DFT results

Crystal; Case; Theory; Remark; Removal energy (at the easiest site found, with any ligands taken from the surface) [eV]
H adsorbed on clean GaN(101̄0), coverage 8.1 nm⁻²; removal of one surface atom as NH3(g), 0.99 nm² cell; HSE06//r2SCAN+rVV10; "not checked against measurements; an upper bound"; 3.63
Ge(110) with 1 ML on-top H (one per top Ge) and 4.4 O/nm² adsorbed; removal of one surface atom as GeO(g), 1.36 nm² cell; r2SCAN+rVV10; "not checked against measurements; an upper bound"; 3.95
pristine monoclinic HfO₂(1̄11) slab after swapping 6.9 O atoms per nm² for 2 Br atoms each; removal of one surface atom as HfBr4(g), 1.31 nm² cell; rev-vdW-DF2//r2SCAN+rVV10; "not checked against measurements; a rebuilt layer, which a real surface needn't reach; an upper bound"; 0.34
Si(111), with one F on each top Si atom, after adsorbing 10.4 F per nm²; removal of one surface atom as SiF4(g), 1.15 nm² cell; HSE06//r2SCAN+rVV10; "not checked against measurements; a rebuilt layer, which a real surface needn't reach; an upper bound"; 0.19